DFT results

Formula	Symmetry	System	Functional	Remark	Relative energy taking the R3m atomic ordering with 100% unlike-species pairs as zero [meV/atom]
Bi2SSeTe	R3m	ordered R3m structure with 50% unlike-atom pairs	MACE-MPA-0 (machine-learned potential)	doubtful: it includes the strain energy of another functional's geometry	3.756